First-principles data

1. monoclinic ZrO2 [P21/c], (100) surface, 10.1 Å film: r2SCAN ionization energy 7.55 eV
2. (11-20) K2PtC2 surface [P-3m1, #164], t_film = 7.8 Å: PBE ionization energy 2.63 eV